First-principles data

the isolated neutral Ru–Tl diatomic system (ΔE = E_pair − ΣE_atom, lowest electronic state identified) was studied in scalar-relativistic Hartree-Fock (remark: not checked against measurements), where its two-body interaction energy at 0.9 Å separation equals 463.4 eV and its two-body interaction energy at 1 Å separation equals 292.6 eV.

Within scalar-relativistic MP2, the isolated neutral Si–I diatomic system (ΔE = E_pair − ΣE_atom, lowest electronic state identified) (remark: not checked against measurements) is found to have a two-body interaction energy at 0.45 Å separation of 1859.2 eV, a two-body interaction energy at 0.5 Å separation of 1388.1 eV, a two-body interaction energy at 0.6 Å separation of 830.1 eV, a two-body interaction energy at 0.7 Å separation of 506.7 eV, a two-body interaction energy at 0.8 Å separation of 312.8 eV and a two-body interaction energy at 0.9 Å separation of 200.5 eV.

the isolated neutral Mg–P diatomic system (ΔE = E_pair − ΣE_atom, lowest electronic state identified) was studied in scalar-relativistic CCSD(T) (remark: not checked against measurements), where its two-body interaction energy at 0.125 Å separation equals 9282.5 eV, its two-body interaction energy at 0.15 Å separation equals 6843.4 eV, its two-body interaction energy at 0.2 Å separation equals 4029.3 eV, its two-body interaction energy at 0.25 Å separation equals 2534.8 eV, its two-body interaction energy at 0.3 Å separation equals 1687.6 eV and its two-body interaction energy at 0.35 Å separation equals 1185.1 eV.

Within scalar-relativistic MP2, the isolated neutral Ar–Co diatomic system (ΔE = E_pair − ΣE_atom, lowest electronic state identified) (remark: not checked against measurements; far from CCSD(T), as second order isn't enough) is found to have a two-body interaction energy at 1.3 Å separation of 16.58 eV.

Within scalar-relativistic LDA, the isolated neutral Co–W diatomic system (ΔE = E_pair − ΣE_atom, lowest electronic state identified) (remark: not checked against measurements; lacks spin-orbit coupling, which matters here) is found to have a two-body interaction energy at 1.6 Å separation of -1.277 eV, a two-body interaction energy at 1.8 Å separation of -4.209 eV and a two-body interaction energy at 2 Å separation of -4.526 eV.

Within scalar-relativistic PBE0, an isolated pair of neutral Rb and Ba atoms (lowest electronic state found, relative to the separate atoms) (remark: not checked against measurements) is found to have a two-body interaction energy at 0.8 Å separation of 613.7 eV, a two-body interaction energy at 0.9 Å separation of 396.8 eV, a two-body interaction energy at 1 Å separation of 269.4 eV, a two-body interaction energy at 1.1 Å separation of 188.3 eV, a two-body interaction energy at 1.2 Å separation of 133.8 eV and a two-body interaction energy at 1.3 Å separation of 95.65 eV.

the isolated neutral Zn–Sb diatomic system (ΔE = E_pair − ΣE_atom, lowest electronic state identified) was studied in scalar-relativistic Hartree-Fock (remark: not checked against measurements), where its two-body interaction energy at 0.7 Å separation equals 721.2 eV, its two-body interaction energy at 0.8 Å separation equals 446.8 eV, its two-body interaction energy at 0.9 Å separation equals 278.7 eV, its two-body interaction energy at 1 Å separation equals 171.9 eV, its two-body interaction energy at 1.1 Å separation equals 107.5 eV and its two-body interaction energy at 1.2 Å separation equals 68.97 eV.

Within scalar-relativistic PBE0, the isolated neutral Ne–In diatomic system (ΔE = E_pair − ΣE_atom, lowest electronic state identified) (remark: not checked against measurements) is found to have a two-body interaction energy at 0.2 Å separation of 8993.8 eV, a two-body interaction energy at 0.25 Å separation of 5531.7 eV, a two-body interaction energy at 0.3 Å separation of 3634.4 eV, a two-body interaction energy at 0.35 Å separation of 2529.0 eV, a two-body interaction energy at 0.4 Å separation of 1821.7 eV and a two-body interaction energy at 0.45 Å separation of 1324.0 eV.

Within scalar-relativistic Hartree-Fock, an isolated pair of neutral Fe and Tc atoms (lowest electronic state found, relative to the separate atoms) (remark: not checked against measurements) is found to have a two-body interaction energy at 0.6 Å separation of 995.0 eV, a two-body interaction energy at 0.7 Å separation of 535.6 eV, a two-body interaction energy at 0.8 Å separation of 299.7 eV, a two-body interaction energy at 0.9 Å separation of 175.6 eV, a two-body interaction energy at 1 Å separation of 106.3 eV and a two-body interaction energy at 1.1 Å separation of 66.08 eV.

an isolated pair of neutral Fe and Au atoms (lowest electronic state found, relative to the separate atoms) was studied in scalar-relativistic ωB97M-V (remark: not checked against measurements), where its two-body interaction energy at 0.35 Å separation equals 7388.2 eV, its two-body interaction energy at 0.4 Å separation equals 5008.6 eV, its two-body interaction energy at 0.45 Å separation equals 3517.3 eV, its two-body interaction energy at 0.5 Å separation equals 2538.2 eV, its two-body interaction energy at 0.6 Å separation equals 1368.6 eV and its two-body interaction energy at 0.7 Å separation equals 751.3 eV.

the isolated neutral C–Cs diatomic system (ΔE = E_pair − ΣE_atom, lowest electronic state identified) was studied in scalar-relativistic ωB97M-V (remark: not checked against measurements), where its two-body interaction energy at 1 Å separation equals 69.84 eV, its two-body interaction energy at 1.1 Å separation equals 44.73 eV, its two-body interaction energy at 1.2 Å separation equals 28.31 eV, its two-body interaction energy at 1.3 Å separation equals 17.79 eV, its two-body interaction energy at 1.4 Å separation equals 11.10 eV and its two-body interaction energy at 1.5 Å separation equals 6.850 eV.

Within scalar-relativistic CCSD(T), the isolated neutral P–Tl diatomic system (ΔE = E_pair − ΣE_atom, lowest electronic state identified) (remark: not checked against measurements; lacks spin-orbit coupling, which matters here) is found to have a two-body interaction energy at 1 Å separation of 140.7 eV, a two-body interaction energy at 1.1 Å separation of 89.81 eV, a two-body interaction energy at 1.2 Å separation of 58.21 eV, a two-body interaction energy at 1.3 Å separation of 37.96 eV, a two-body interaction energy at 1.4 Å separation of 24.63 eV and a two-body interaction energy at 1.5 Å separation of 15.72 eV.

a system of two uncharged Ir atoms in free space (ΔE = E_pair − ΣE_atom, lowest electronic state identified) was studied in scalar-relativistic PBE0 (remark: not checked against measurements), where its two-body interaction energy at 1 Å separation equals 307.3 eV.

an isolated pair of neutral Br and Nb atoms (lowest electronic state found, relative to the separate atoms) was studied in scalar-relativistic PBE0 (remark: not checked against measurements), where its two-body interaction energy at 0.7 Å separation equals 687.6 eV, its two-body interaction energy at 0.8 Å separation equals 428.1 eV, its two-body interaction energy at 0.9 Å separation equals 276.5 eV, its two-body interaction energy at 1 Å separation equals 180.7 eV, its two-body interaction energy at 1.1 Å separation equals 119.0 eV and its two-body interaction energy at 1.2 Å separation equals 78.77 eV.

Within scalar-relativistic CCSD(T), the isolated neutral B–La diatomic system (ΔE = E_pair − ΣE_atom, lowest electronic state identified) (remark: not checked against measurements) is found to have a two-body interaction energy at 0.15 Å separation of 9266.6 eV, a two-body interaction energy at 0.2 Å separation of 5351.7 eV, a two-body interaction energy at 0.25 Å separation of 3310.4 eV, a two-body interaction energy at 0.3 Å separation of 2178.3 eV, a two-body interaction energy at 0.35 Å separation of 1514.4 eV and a two-body interaction energy at 0.4 Å separation of 1095.2 eV.

Within scalar-relativistic PBE0, the isolated neutral He–Pd diatomic system (ΔE = E_pair − ΣE_atom, lowest electronic state identified) (remark: not checked against measurements) is found to have a two-body interaction energy at 0.07 Å separation of 10769.1 eV, a two-body interaction energy at 0.1 Å separation of 6255.7 eV, a two-body interaction energy at 0.125 Å separation of 4313.9 eV, a two-body interaction energy at 0.15 Å separation of 3125.8 eV, a two-body interaction energy at 0.2 Å separation of 1836.8 eV and a two-body interaction energy at 0.25 Å separation of 1193.1 eV.

Within scalar-relativistic CCSD(T), an isolated pair of neutral He and Re atoms (lowest electronic state found, relative to the separate atoms) (remark: not checked against measurements; less sure, as one determinant describes the pair poorly) is found to have a two-body interaction energy at 0.1 Å separation of 9244.3 eV.

Within scalar-relativistic PBE0, the isolated neutral F–W diatomic system (ΔE = E_pair − ΣE_atom, lowest electronic state identified) (remark: not checked against measurements; lacks spin-orbit coupling, which matters here) is found to have a two-body interaction energy at 1.4 Å separation of 1.890 eV, a two-body interaction energy at 1.5 Å separation of -1.513 eV and a two-body interaction energy at 1.6 Å separation of -3.383 eV.

an isolated pair of neutral Se and Ag atoms (lowest electronic state found, relative to the separate atoms) was studied in scalar-relativistic LDA (remark: not checked against measurements), where its two-body interaction energy at 0.7 Å separation equals 756.8 eV, its two-body interaction energy at 0.8 Å separation equals 465.8 eV, its two-body interaction energy at 0.9 Å separation equals 286.8 eV, its two-body interaction energy at 1 Å separation equals 175.0 eV, its two-body interaction energy at 1.1 Å separation equals 107.3 eV and its two-body interaction energy at 1.2 Å separation equals 66.10 eV.

an isolated pair of neutral Nb and Pd atoms (lowest electronic state found, relative to the separate atoms) was studied in scalar-relativistic Hartree-Fock (remark: not checked against measurements), where its two-body interaction energy at 2.2 Å separation equals 0.619 eV.

the isolated neutral K–Sn diatomic system (ΔE = E_pair − ΣE_atom, lowest electronic state identified) was studied in scalar-relativistic CCSD(T) (remark: not checked against measurements), where its two-body interaction energy at 1.3 Å separation equals 52.92 eV, its two-body interaction energy at 1.4 Å separation equals 36.85 eV, its two-body interaction energy at 1.5 Å separation equals 25.75 eV, its two-body interaction energy at 1.6 Å separation equals 18.10 eV, its two-body interaction energy at 1.8 Å separation equals 9.138 eV and its two-body interaction energy at 2 Å separation equals 4.678 eV.

the isolated neutral La–Os diatomic system (ΔE = E_pair − ΣE_atom, lowest electronic state identified) was studied in scalar-relativistic LDA (remark: not checked against measurements; lacks spin-orbit coupling, which matters here), where its two-body interaction energy at 1.8 Å separation equals -4.095 eV and its two-body interaction energy at 2 Å separation equals -7.255 eV.

Within scalar-relativistic Hartree-Fock, an isolated pair of neutral Sc and Rh atoms (lowest electronic state found, relative to the separate atoms) (remark: not checked against measurements) is found to have a two-body interaction energy at 1.2 Å separation of 40.94 eV, a two-body interaction energy at 1.3 Å separation of 24.58 eV, a two-body interaction energy at 1.4 Å separation of 14.44 eV, a two-body interaction energy at 1.5 Å separation of 8.368 eV, a two-body interaction energy at 1.6 Å separation of 4.895 eV and a two-body interaction energy at 1.8 Å separation of 2.012 eV.

the isolated neutral B–Xe diatomic system (ΔE = E_pair − ΣE_atom, lowest electronic state identified) was studied in scalar-relativistic Hartree-Fock (remark: not checked against measurements), where its two-body interaction energy at 1.6 Å separation equals 7.365 eV, its two-body interaction energy at 1.8 Å separation equals 4.023 eV, its two-body interaction energy at 2 Å separation equals 2.634 eV, its two-body interaction energy at 2.2 Å separation equals 1.633 eV, its two-body interaction energy at 2.4 Å separation equals 1.025 eV and its two-body interaction energy at 2.6 Å separation equals 0.638 eV.